Task: estimate the r²SCAN result for hexagonal ZnO (zinc(II) oxide) [P63mc, #186] (B4 structure, uniaxial strain εzz with z ⊥ (0001), εxx = εyy = 0).
Answer: tension-positive in-plane direct stress along [2-1-10] at the highest stress reached 7.66 GPa, in-plane normal stress perpendicular to [2-1-10] at maximum stress (tension positive) 7.66 GPa, shortest interatomic distance d(Zn–O) at the highest stress for pairs that were neighbours before straining 2.02 Å and longest Zn-O distance at maximum stress among pairs that are neighbours in the undeformed lattice 2.21 Å